Calculated properties

Q: What does DFT-r2SCAN give for SnTiBa2O6 (space group P4/mmm) (remark: doubtful)?
A: The harmonic mean of the directional hole effective masses is 1.441 mₑ.

Q: What does PET-OMAD-S (machine-learned potential) give for HfZr2CN2 (space group P3m1)?
A: The minimum optical phonon frequency ω_min at the Γ point (imaginary modes negative) is 123.2 cm-1.

Task: estimate the DFT-PBEsol result for Pb2GaSbO6 (space group P4/mmm).
Answer: harmonic mean of the directional hole effective masses 0.775 mₑ

Q: What does DFT-PBEsol give for Nb2HfCN2 (space group Imm2) (uniaxial strain ∥ [010]: +2.4%)?
A: The volume is 11.2 A^3/atom.